Crystal; Space group; Theory; Remark; Result
rhombohedral CdGa4As4S; #160; HSE06+SOC; -; "ratio of electrical conductivity to relaxation time at 600 K without doping 2.9e-05 ×10¹⁸ per Ω m s; ratio of electrical conductivity to relaxation time at 900 K without doping 0.0024 ×10¹⁸ per Ω m s"
monoclinic LiAs; #14; r2SCAN+SOC; The undoped crystal's own electrons and holes change the coefficient by 10 μV/K or more up to 10¹⁹ per cm³ at 900 K, and the second set's often at heavier doping and lower temperature too. Those values hang on the gap, and on giving electrons and holes the same relaxation time. r2SCAN usually makes a gap too narrow. HSE06 gives these bands a gap of 0.98 eV; "ratio of electrical conductivity to relaxation time at 600 K without doping 0.0076 ×10¹⁸ per Ω m s; ratio of electrical conductivity to relaxation time at 900 K without doping 0.13 ×10¹⁸ per Ω m s"
cubic LiGaRh4O8; #216; r2SCAN+SOC; "The undoped crystal's own electrons and holes change the coefficient by 10 μV/K or more up to 10¹⁹ per cm³ at 900 K, and the second set's often at heavier doping and lower temperature too. Those values, of which some even have their sign reversed, hang on the gap, and on giving electrons and holes the same relaxation time. r2SCAN usually makes a gap too narrow. HSE06 gives these bands a gap of 2.67 eV; The holes are so heavy that they may hop rather than move in bands, which the calculation assumes"; ratio of electrical conductivity to relaxation time at 900 K without doping 0.021 ×10¹⁸ per Ω m s
tetragonal Zr2TiPd4Sb4; #121; r2SCAN+SOC; The undoped crystal's own electrons and holes change the coefficient by 10 μV/K or more up to 10¹⁸ per cm³ at 600 K and up to 10¹⁹ at 900 K, and the second set's often at heavier doping and lower temperature too. Those values hang on the gap, and on giving electrons and holes the same relaxation time. HSE06 gives these bands a gap of 0.79 eV; "ratio of electrical conductivity to relaxation time at 300 K without doping 1.1e-05 ×10¹⁸ per Ω m s; ratio of electrical conductivity to relaxation time at 600 K without doping 0.018 ×10¹⁸ per Ω m s; ratio of electrical conductivity to relaxation time at 900 K without doping 0.28 ×10¹⁸ per Ω m s"